[DFT-r2SCAN] RbNb₄Br₁₁ in Pmma: r2SCAN E_g w/o SOC = 0.49 eV
[DFT-r2SCAN] ScIn₃S₆ in R3: r2SCAN E_g w/o SOC = 1.89 eV
[DFT-r2SCAN] C₆H₃ClF₅N in P-1: r2SCAN E_g w/o SOC = 4.00 eV
[DFT-r2SCAN] LiScIn₄S₈ in R3m: r2SCAN E_g w/o SOC = 1.40 eV
[DFT-r2SCAN] Ba₂HfZrSe₆ in Fm-3m: r2SCAN E_g w/o SOC = 0.48 eV
[DFT-r2SCAN] Pb₂ScPaS₆ in R3: r2SCAN E_g w/o SOC = 1.69 eV
[DFT-r2SCAN] C12H12FeN10O2 in P21/c: r2SCAN E_g w/o SOC = 1.49 eV
[DFT-r2SCAN] Ge₃Te₂Se in P-3m1: r2SCAN E_g w/o SOC = 0.15 eV
[DFT-r2SCAN] C₈H₈Cl₂CuNO₂ in P-1: r2SCAN E_g w/o SOC = 1.58 eV
[DFT-r2SCAN] K2SnS3 in P-1: r2SCAN E_g w/o SOC = 2.78 eV
[DFT-r2SCAN] C₄H₈BF₄N₅ in P-1: r2SCAN E_g w/o SOC = 4.23 eV
[DFT-r2SCAN] KZnRhF₆ in Imma: r2SCAN E_g w/o SOC = 1.84 eV
[DFT-r2SCAN] CsRb2KI4 in P2/m: r2SCAN E_g w/o SOC = 4.50 eV
[DFT-r2SCAN] C₃H₇N₄Cl in C2/c: r2SCAN E_g w/o SOC = 4.47 eV
[DFT-r2SCAN] C₁₈H₃₂CdN₆O₈ in C2: r2SCAN E_g w/o SOC = 5.11 eV
[DFT-r2SCAN] ThGeS₄ in I4₁/amd: r2SCAN E_g w/o SOC = 1.27 eV